Computed values

compound; space group; case; functional; remark; Debye temperature (elastic) [K]
MoCr5AlGa; Pmm2, no. 25; 1/1 SL; MACE-MPA-0 (machine-learned potential); -; 533.2
Mo2BC2; Imm2, no. 44; -; PET-MAD-S 1.6 (machine-learned potential); -; 628.9
GaNbO4; P2/c, no. 13; -; MACE-MPA-0 (machine-learned potential); -; 495.4
OsRuN4; P2/m; 1 + 1 superlattice; DFT (r2SCAN); -; 706.4
Sr2Ca2NiCo3; Pmm2, no. 25; 1/1 SL; MACE-MPA-0 (machine-learned potential); -; 254.0
Ti2Cu3Ag3; Pmm2; 1 + 1 superlattice; PET-MAD-S 1.6 (machine-learned potential); -; 312.7
CsRbCu2SSe; Amm2, no. 38; 1/1 SL; PET-MAD-S 1.6 (machine-learned potential); -; 147.3
ZrSnSi2O8; I-4, no. 82; 1/1 SL; rigid-ion Morse (force field); -; 701.2
LiCoIrSi; F-43m, no. 216; 1/1 SL; SevenNet-0 (machine-learned potential); -; 350.6
Ag2ScAlO4; P2/c, no. 13; 2/2 SL; DFT (PBEsol); -; 421.2
YBiO3; P3m1; 1 + 1 superlattice; DFT (r2SCAN); -; 317.2
TiNbAl2; P4/mmm, no. 123; 3/3 SL; hybrid DFT (HSE06); doubtful; 529.0